DFT results

## Si–Si bond oxidation in SiH$_2$(OH)-SiH$_2$SiH$_3$ (Si cluster model) by aqueous HO$_2$⁻, 3 additional explicit water molecules, 1 M etchant, stepwise oxidation
ωB97M-V/SMD//B3LYP-D4 results
remark: this method missed its lab check; the change with temperature is unreliable
Gibbs energy barrier at 80 °C (largest rise from the reactants or any minimum reached first): 26.6 kJ/mol
log10 of the Eyring rate per bond in s⁻¹ (80 °C, 1 mol/L of etchant): 8.9

## the aqueous oxidation of the Si-Si bond of SiF2-Si on an edge of a ten-atom cage cut from silicon and capped with H, as on a (100) face (a cluster model of silicon) by HO2⁻, 3 further explicit waters, etchant at 1 mol/L, multistep oxidation
ωB97M-V/SMD//B3LYP-D4 results
remark: this method missed its lab check; the change with temperature is unreliable; rough, as its top isn't a saddle
Gibbs energy barrier at 80 °C (largest rise from the reactants or any minimum reached first): 36.3 kJ/mol
log10 of the Eyring rate per bond in s⁻¹ (80 °C, 1 mol/L of etchant): 7.5